DFT results

optB88-vdW gives YGaI [P-3m1] a volume of 29 Å³ per atom. r2SCAN gives HfZrIr6B [F-43m] a volume of 15 Å³ per atom. PBEsol gives PdNi5 [P-3m1, no. 164] a volume of 11 Å³ per atom. r2SCAN gives AuIn2Sn2Sb [R-3m] a volume of 26 Å³ per atom.